We ran HSE06 on P42/nmc ZrO2 with 1.56% of the anion sites occupied by N and 1.56% by H (unstrained Zr32O62NH supercell) (remark: the same calculation in r2SCAN+rVV10 missed its lab check) and found that its mean static permittivity (at fixed strain) is 50.6, its lowest principal static permittivity (at fixed strain) is 18.9, its middle principal static permittivity (at fixed strain) is 63.7 and its highest principal static permittivity (at fixed strain) is 69.2.
When subsurface F interstitial at the Si-terminated NiSi2(111) surface (weakest-bound F at 9.8 atoms/nm² (5/cell), most stable subsurface site at depth ≤ 2.58 Å, others still adsorbed) is calculated with rev-vdW-DF2, the largest displacement of a host atom (in the cell, from all its F atoms together) is 1.60 Å and the strain energy of the host lattice (in the cell, from all its F atoms together) is 2.72 eV.
We ran HSE06 on r²SCAN geometries on a Ga atom (bonded to 4 O; 3.27 Å from the defect) at interstitial H (charge -1; as H on metal; nearest metals Ga at 1.6 Å, In at 2.3 Å, Ga at 3.0 Å, In at 3.1 Å and Ga at 3.2 Å) in a-InGaO (In:Ga = 1:5) (remark: such values missed their lab check; a learned potential made the glass; usually not the lowest form at this charge; the sign means little, as η is near 1) and found that its quadrupole coupling C_Q of ⁷¹Ga is 13.9 MHz.
When Cl-doped amorphous Ga-Zn-O (one Cl_O, Ga:Zn = 2:1) (arithmetic mean of 3 sites, each with 2 Ga and 1 Zn adjacent to the replaced O atom) is calculated with HSE06 (remark: a learned potential made the glass; not checked against measurements), the reaction energy of filling the O vacancy (negative if favourable) (from ½Cl2, charge 0 when empty and +1 when filled, Fermi level at the conduction band minimum) is -1.37 eV.
We ran HSE06 on interstitial hydrogen near the interface between amorphous La2O3 and the underlying amorphous HfO2 (2.6 Å inside a-HfO2 from interface 1, coordinated by 1 O (q = +1) or by 1 Hf and 2 La (q = -1)) (remark: one site in one model; the H stays a proton, with its electrons on the stack's own atoms; a charge may be bound only by the small cell) and found that its net spin moment (charge state 0) is 1 μB, its length of the H atom's shortest bond, to O (charge state 0) is 0.971 Å, its intrinsic atomic orbital (IAO) charge of the H atom (charge state 0) is 0.37 e and its largest Hirshfeld spin of one atom, on Hf (charge state 0) is 0.29 μB.
We ran r²SCAN on Cu on the Ir site at the coincidence interface between IrAl(110) and O-terminated α-quartz SiO2(0001) (preferred site, area per solute 1.27 nm², surface cell ratio 10:6, relative rotation 0°, residual SiO2 strain 1.4% / -0.6%) (remark: an idealized interface, with no sites tried inside the SiO2; the partner has distorted; the host has moments that may be an artifact) and found that its shortest Cu-Ir distance from the solute is 2.61 Å, its shortest Cu-Al distance from the solute is 2.75 Å, its shortest Cu-O distance from the solute is 3.54 Å, its Bader charge of the Cu solute is 0.17 e and its Voronoi volume of the Cu solute is 17.7 Å³.
When gaseous n-C3F7OCF=CF2 (name: perfluoro(propyl vinyl ether)) is calculated with binary-encounter-Bethe (BEB) theory on G0W0 levels//ωB97X-D3(BJ) (remark: this method missed its lab check), the peak total electron-impact ionization cross section is 20.0 Å².
When the dissociation of adsorbed SiH3CH3 into adsorbed SiH2CH3 and H on the C-covered, Si-terminated Mo3Si(110) surface (11.1 C nm⁻²) (slab cell with a surface area of 1.35 nm²) is calculated with optB88-vdW//rev-vdW-DF2 (remark: the same calculation in rev-vdW-DF2 missed its lab check on clean surfaces' barriers; the surface itself rearranges; the layer rearranges into a lower form than its reference; the layer has a lower arrangement that the search missed; counts from the reactant's rearranged layer; may include a further rebuilding of the surface), the reverse activation barrier from the separately adsorbed products is 1.29 eV.
We ran r²SCAN+rVV10 on a surface Ti atom (bonded to 5 N, and to Si of the adsorbate; level with the adsorbate-free surface's top heavy atom) beside reacted SiMe2Cl2 (split into C2H6ClSi (on Ti) and Cl (on Ti)) on pristine TiN(100) (adsorption density 0.86 nm⁻²) (remark: other products may be lower) and found that its shortest bond length Ti-N is 2.11 Å, its longest bond length Ti-N is 2.14 Å and its bond length Ti-Si (to the adsorbate) is 2.62 Å.
We ran LDA on a vertically stacked bilayer of SnSSe over HfSe2 (SnSSe ordered S-Sn-Se from below) in AbC BcA stacking (stacking notation starts at the bottom, capitals mark anions, common in-plane lattice imposed on the layers) (remark: not checked against measurements; rough, as the gap is nearly or fully closed) and found that its valence band maximum relative to the vacuum above is -5.454 eV and its conduction band minimum relative to the vacuum above is -5.371 eV.
When an O atom (bonded to 1 In and 2 Ga; 3.91 Å from the defect) at an O vacancy (charge +2; the missing O was bonded to 3 Ga; nearest metals Ga at 2.0 Å, Ga at 2.1 Å, Ga at 2.2 Å, In at 3.2 Å and Ga at 3.7 Å) in a-InGaO (In:Ga = 1:2) is calculated with LAK on r²SCAN geometries (remark: such values missed their lab check; a learned potential made the glass; includes a lasting rearrangement of the glass), the quadrupole coupling C_Q of ¹⁷O is 5.01 MHz.
When an In atom (neighbours O at 2.18, 2.18, 2.19, 2.21, 2.28 and 2.36 Å; nearest metal In at 3.17 Å) in non-crystalline In–Ga–Zn oxide with [In]:[Ga]:[Zn] = 5:1:3 (melt-quench model no. 6, without defects) is calculated with LAK ΔSCF on r²SCAN geometries (remark: not checked against measurements; a learned potential made the glass), the core-level In 3d binding-energy shift (relative to its element's mean in the defect-free film) is 0.11 eV.
We ran RPBE//r²SCAN+rVV10 on the etch step CCl4(g) → CCl3 (near the surface, with no covalent bond to it) + Cl (on 1 Sn), where the CCl3 is held as a cation (CCl4 breaking its C-Cl bond) on bare (110)-oriented rutile SnO2 surface (A_cell = 1.29 nm²) (remark: not checked against measurements; sensitive to the slab's thickness; the product is barely a minimum) and found that its reverse barrier is -0.01 eV.
We ran ωB97X-D3(BJ) on gaseous RhH(Me-amd)I(CO) (Me-amd: N,N'-dimethylacetamidinate) and found that its dipole moment is 6.64 D.
When the reaction Sc(MeCp)3* → Sc(MeCp)2* + (MeCp)* on Al/Sc-terminated Al3Sc(111) precovered with 15.3 Al per nm² (2.03 nm² cell) is calculated with harmonic transition-state theory on r²SCAN+rVV10//rev-vdW-DF2 (remark: the same calculation in rev-vdW-DF2 missed its lab check on clean surfaces' barriers; the barrier may be too high, as the path starts above the reactants' lowest state; only an estimate, as no saddle converged; may be too fast, as any rise to the separated fragments isn't counted), the log10 of the reaction probability per collision from the gas (300 °C) is -4.2.
We ran ωB97X-D3(BJ) on the gas-phase conversion of HfH2(CH3O)2 to HfH3(CH3O) via protonolysis by H2 with release of CH3OH and found that its Hf-H distance (new bond in the first product) is 1.87 Å, its Hf-H Mayer bond order (new bond in the first product) is 0.96, its Hirshfeld charge on the Hf in the first product is 0.73 e, its H-O distance (new bond in the second product) is 0.96 Å and its H-O Mayer bond order (new bond in the second product) is 0.98.